Computed values

crystal, system, functional, transition-state interatomic distance of the H–C bond made in the reaction [Å], transition-state interatomic distance of the O–H bond broken in the reaction [Å], transition-state interatomic distance of the In–C bond broken in the reaction [Å], "νi(TS), lower bound [1/cm]"
otherwise H-covered InN(0001), "reaction H2O(g) + CH3* → OH* + CH4(g) (exchange with a surface group; the molecule's H atom bonds to the surface group's C atom, and the rest of the molecule stays on the surface) at a surface In atom, H on three top atoms in four, a neighbouring In bears H, 1.30 nm² cell", r2SCAN+rVV10, 1.36, 1.30, 2.38, 1191